Computed values

Calculations on a Se dopant on an As site (SeAs) in CaMg₂As₂ (No. 164) with HSE06 yield a donor level (+/0) above E_v of 1.88 eV and a donor level (+/0) below E_c of 0.03 eV.